First-principles data

cubic BeCd₃S₄ (space group P4̄3m, #215), -0.5% biaxial strain in the (001) plane by BLYP+D3(BJ) → static dielectric constant κ 9
rhombohedral B₂BaO₆Pb (space group R3̄, #148) by HSE06 → calculated minimum direct band gap 4.230 eV
cubic AlCuScZn (space group F4̄3m, #216) by PET-OMAD-S (machine-learned potential) → longitudinal acoustic velocity (polycrystalline average) 5.287 km s⁻¹, transverse elastic wave velocity in the polycrystal 2.814 km s⁻¹, elastic Debye temperature θD 379.7 K
monoclinic O₈P₂SrZr (space group C2/m, #12) by LDA → atomic volume 13 Å³ per atom